Calculated properties

| Formula | Space group | Case | Functional | Remark | Result |
|---|---|---|---|---|---|
| Ru6SiSb | P4/mmm | - | DFT (r2SCAN) | doubtful: it relaxed to a cell whose proportions differ from the given one's by over 8% | density of states within about 0.2 eV of the Fermi level 0.701 states/eV per atom; spin polarisation near the Fermi level -17.53 %; largest spin moment on one atom 1.600 μB |
| IrCo₃ | C2/m | - | PBEsol+SOC | - | density of states within about 0.2 eV of the Fermi level 1.487 states/eV per atom; largest spin moment on one atom 1.672 μB; largest orbital moment on one atom, in size 0.090 μB |
| B8 beryllium telluride | - | - | MGGAC | - | density of states within about 0.2 eV of the Fermi level 0.088 states/eV per atom |
| TiMn₂Fe₅ | I4/mmm | biaxially strained by +3% in the (001) plane | DFT (r2SCAN) | doubtful | density of states within about 0.2 eV of the Fermi level 0.763 states/eV per atom; spin polarisation near the Fermi level -47.49 %; largest spin moment on one atom 3.626 μB; energy relative to the unstrained cell 9.225 meV/atom; mean in-plane stress, positive in tension 3.468 GPa |
| Mg₃Y₄Ga | P4/mmm | - | DFT-LDA | - | density of states within about 0.2 eV of the Fermi level 1.030 states/eV per atom |
| infinite-layer SrCuO2 | P4/mmm | - | mBEEF | - | density of states within about 0.2 eV of the Fermi level 0.179 states/eV per atom; mean Fermi velocity 6.785 10⁵ m/s |
| Nb4Cd3 | I4/mmm | - | DFT (PBEsol) | - | density of states within about 0.2 eV of the Fermi level 1.017 states/eV per atom |
| Ru₃CoAl₄ | I4/mmm | (110)-plane biaxial strain: +1.5%, cell clamped out of plane | DFT-LDA | - | density of states within about 0.2 eV of the Fermi level 0.675 states/eV per atom; energy relative to the unstrained cell 8.929 meV/atom; mean in-plane stress, positive in tension 7.020 GPa |
| elemental tantalum (Ta) | Cccm | - | optB88-vdW | - | density of states within about 0.2 eV of the Fermi level 0.853 states/eV per atom |
| Tl₂PdSe₂ | Immm | fixed K₂PdSe₂ cell | DFT (PBEsol) | - | density of states within about 0.2 eV of the Fermi level 0.153 states/eV per atom |
| NbRh₄Al | F4̄3m | fixed NbCo₄Al cell | MS-PBEl | - | density of states within about 0.2 eV of the Fermi level 0.684 states/eV per atom |
| ordered RhIn₀.₂₅Al₀.₇₅ | P4/mmm | biaxially strained by -1% in the (001) plane | AM05 | - | density of states within about 0.2 eV of the Fermi level 0.316 states/eV per atom |